Simulation summary

* Li2AgAl (space group Fm-3m, #225): PBE enthalpy of formation -0.16 eV/atom
* Fe2PtNi (space group Pmm2, #25): EAM (force field) lowest zone-center optical phonon frequency (negative if imaginary) 71.81 cm-1